Calculated properties

crystal; symmetry; system; method; vacuum work function [eV]
LiPdH; No. 123; (110) slab, 15.6 Å film; HSE06 hybrid DFT; 3.4